Simulation summary

Si(111), with one Cl on each top Si atom, after adsorbing 6.9 Cl per nm², removal of one surface atom as SiCl2(g), 1.15 nm² cell by rev-vdW-DF2//r2SCAN+rVV10 (remark: not checked against measurements; a rebuilt layer, which a real surface needn't reach; an upper bound) => removal energy (at the easiest site found, with any ligands taken from the surface) 1.46 eV
initially bare InP(110), after adsorbing 12.2 H per nm², removal of one surface atom as PH3(g), 1.47 nm² cell by RPBE//r2SCAN+rVV10 (remark: not checked against measurements; a rebuilt layer, which a real surface needn't reach; an upper bound) => removal energy (at the easiest site found, with any ligands taken from the surface) -0.09 eV
Ir(111) + 15.7 F/nm² (adsorbed on the bare surface), removal of one surface atom as IrF6(g), 0.76 nm² cell by rev-vdW-DF2//r2SCAN+rVV10 (remark: not checked against measurements; an upper bound) => removal energy (at the easiest site found, with any ligands taken from the surface) 5.27 eV
otherwise bare amorphous Al₂O₃ slab carrying 7.2 adsorbed HCl per nm², removal of one surface atom as AlCl3(g), 1.11 nm² cell by rev-vdW-DF2//r2SCAN+rVV10 (remark: not checked against measurements; a rebuilt layer, which a real surface needn't reach; an upper bound; one patch of a glass that a learned potential made) => removal energy (at the easiest site found, with any ligands taken from the surface) 1.97 eV